Calculated properties

crystal, space group, case, method, remark, result, measured
Mg₂CdZn₃Te₆, No. 156, -, r2SCAN+D4, -, m_h* (harmonic average over directions) 0.362 m_0, -
CoAg₄Sn, No. 12, -, PBEsol+SOC, -, magnetic moment 0.25 Bohr magnetons per atom, -
BaZnAl3, I-4m2, -, HSE06, -, mean density of states in a window of roughly ±0.2 eV centred on E_F 0.262 states/eV per atom; G_VRH 40.09 GPa; aggregate Young's modulus Y (VRH) 95.85 GPa; c11 97.48 GPa; c12 17.80 GPa; c13 36.99 GPa, -
YPd₂Al, No. 194, +2.25% shear strain between [11-20] and [1-100], r²SCAN, -, lowest zone-centre optic mode frequency (negative when imaginary) 74.27 cm^-1, -
Cs₂RbTlPd₂S₄, No. 8, -, optB86b-vdW, doubtful: it includes the strain energy of another functional's geometry, energy relative to the composition-weighted average of CsRbPdS₂ and CsTlPdS₂ in their Imm2 forms -1.809 meV/atom, -
sodalite-type ZnO, -, -, PBE0, -, calculated bandgap energy 3.42 eV, ZnO (P63mc): band gap 3.4 eV (0 K)
Ca₂Sn₄Se₅S, No. 65, -, GGA-PBEsol, -, G_VRH 30.23 GPa; aggregate Young's modulus Y (VRH) 76.68 GPa; maximum phonon frequency at Γ (simulation cell) 196.7 cm^-1; energy relative to the composition-weighted average of CaSn₂S₃ and CaSn₂Se₃ in their I4/mmm forms 0.086 meV/atom; Poisson's ratio ν_H in the Hill approximation 0.268; isotropic aggregate V_P 4.253 km/s, -
Sc6TeS12, R-3, -, GGA-PBEsol, -, V/N 20.2 Å^3/atom, -